DFT results

α-cristobalite SiO2(101) with 4.9 single silanols per nm², band of the skeletal bend at C bonded to three C and O (mixed with the skeletal bend at Hf bonded to two Cl and three O; rock of CH3 bonded to C; one mode per cell) at the reacting site after the step O-HfCl3* + tBuOH → O-HfCl2(OtBu)* + HCl (earlier: HfCl4 binds at O-H and loses Cl as HCl), 1.6 nm² cell; r2SCAN+rVV10 (remark: such values missed their lab check in r2SCAN+rVV10; the product may have lower forms); harmonic vibrational frequency: 481 1/cm; ν̃_harm with H replaced by ²H: 437 1/cm